Ca2Ba2Sb2O (space group I4/mmm) was studied in hybrid DFT (HSE06), where its formation energy equals -1.78 eV per atom.
Bi7La3 (space group Cmmm) was studied in DFT (r2SCAN), where its calculated band gap equals 0.00 eV.
ilmenite-type ZnGeO3 was studied in DD-r2SCANH with spin-orbit coupling, where its calculated band gap equals 5.69 eV.
Co6Ta2B (space group Fm-3m) was studied in revTPSS, where its largest atomic moment equals 0.21 μB, its magnetisation equals 0.11 T, its size of the spin polarisation at Fermi level equals 83 % and its lead of parallel spins over the best other order equals 4 meV per magnetic atom.
Within DFT (r2SCAN), Ba3Bi2V3O14 (space group P-1) is found to have a bulk modulus of 39 GPa.
the (1 0 0) HgC4F6 surface (space group P-1) was studied in r2SCAN+rVV10, where its surface energy equals 0.14 J/m².
Ga-jadeite (GaNaSi2O6) was studied in hybrid DFT (HSE06), where its calculated band gap equals 6.41 eV.
TlLuS2 (space group R-3m) was studied in r2SCAN+rVV10, where its magnetic moment equals 0.00 μB per atom.